Compound & Symmetry & Case & Functional & Remark & Defect's acceptor level by DD-RSH-CAM, above the valence-band top [eV] & Defect's deepest level by DD-RSH-CAM, from the nearer band edge [eV] \\
\hline
α-Si3N4 & P31c & Al on Si's site & the study of a defect in DD-RSH-CAM (with r²SCAN's lattice and size correction) & - & 1.46 & 1.46 \\
ordered Sn₀.₁₂₅Ge₀.₈₇₅Te & R3m & Ge vacancy (V_Ge) & a hydrogen-like model (on r²SCAN+rVV10's band mass) & a hydrogen-like estimate & 0.00 & 0.00 \\